DFT results

- tetragonal Sc<sub>2</sub>SbTe in P4/mmm: r2SCAN meta-GGA energy of formation -1.25 eV per atom